Simulation summary

Zn-site-doped ZnO (P63mc, [V]/([V]+[Zn]) = 6.25%, N_V = 2.6×10²¹ cm⁻³), periodic neutral impurities, r2SCAN lattice of the undoped host, spin-orbit coupling neglected | LAK on r²SCAN geometries (remark: not checked against measurements) | average energy of the lowest majority-spin V d-like level in the conduction band referenced to the VBM: 3.54 eV | E$_{min}$(V d, majority spin, CB) − E$_{VBM}$: 3.17 eV | upper band edge of the lowest majority-channel V d state in the conduction band relative to the VBM: 3.82 eV | occupancy of the lowest majority-spin V d level in the conduction band: 0.0 % | V-projected weight of the lowest spin-majority V d state in the conduction band: 68 %